## a-InGaO (In:Ga = 1:2), no defects
LAK on r2SCAN geometries results
remark: such values missed their lab check; a learned potential made the glass
mean size of the quadrupole coupling C_Q of ⁷¹Ga, highest of 8 quenched samples: 18.9 MHz
1σ sample-to-sample spread in the mean absolute ⁷¹Ga quadrupolar coupling constant C_Q across 8 quenched samples: 0.8 MHz

## amorphous In-Ga-Zn-O (In:Ga:Zn = 1:3:2), 36 Ga atoms, quenched, defect-free, sample ID 8
r2SCAN with semicore states results
remark: such values missed their lab check; a learned potential made the glass
average magnitude of the ⁷¹Ga quadrupole coupling constant C_Q over all Ga atoms: 17.6 MHz
mean abs(C_Q) of ⁷¹Ga (29 sites, Ga–O CN = 4): 18.5 MHz
mean abs(C_Q) of ⁷¹Ga (7 sites, Ga–O CN = 5): 13.8 MHz